First-principles data

1. C₁₁H₉CuN₂O₆P (P1̄): r2SCAN+rVV10 shear modulus 6.2 GPa, elastic modulus (E) 16.8 GPa, Poisson's ratio 0.34, ρ_calc 2.06 g/cm^3, B 13.4 GPa, elastic anisotropy (universal index) 14
2. ZnMnIn2F6 (Fm-3m): r2SCAN+U shear modulus 22.0 GPa, elastic modulus (E) 60.5 GPa, Poisson's ratio 0.37, ρ_calc 5.28 g/cm^3, B 79.3 GPa, elastic anisotropy (universal index) 0.48
3. Sn₂Pt₄YLa (P6̄m2): r2SCAN shear modulus 45.2 GPa, elastic modulus (E) 121 GPa, Poisson's ratio 0.34, ρ_calc 12.2 g/cm^3, B 121 GPa, elastic anisotropy (universal index) 0.12
4. Ba2La2Co4O11 (P2/m): r2SCAN+U shear modulus 73.2 GPa, elastic modulus (E) 187 GPa, Poisson's ratio 0.28, ρ_calc 6.61 g/cm^3, B 139 GPa, elastic anisotropy (universal index) 0.13